r²SCAN gives KPu2F6 [I4/mmm] a dNN(Pu–F) of 2.39 Å and a dNN(K–F) of 2.68 Å.